DFT results

wurtzite zinc telluride (P6₃mc, hexagonal), (11-20) surface, 4.2 Å slab; LDA; valence band maximum below the vacuum level: 5.76 eV [experimental value: ZnTe (phase not stated): ionisation energy = 5.76 eV (photothreshold)]